Calculated properties

Formula & System & Theory & Remark & Ruthenium–hydrogen bond length [Å] & Minimum bond distance r$_{min}$(Ru–Ru) [Å] & Longest Ru–Ru bond [Å] & Ru(surface)-S(adsorbate) bond distance [Å] \\
\hline
bare Ru(0001) & surface Ru atom (bonded to H and 9 Ru, and to S of the adsorbate; 0.1 Å above the adsorbate-free surface's top heavy atom; one of 2 alike) beside reacted H2S (split into S (on Ru) and 2 × H (on Ru)), coverage 0.99 per nm² & r²SCAN+rVV10 & other products may be lower & 1.84 & 2.62 & 2.79 & 2.31 \\